Task: estimate the PET-OMat-S (machine-learned potential) result for CoAgAl2 (P4/mmm) (-2.4% biaxial strain in the (001) plane).
Answer: energy relative to the unstrained cell 4.402 meV/atom and mean in-plane stress, positive in tension -2.585 GPa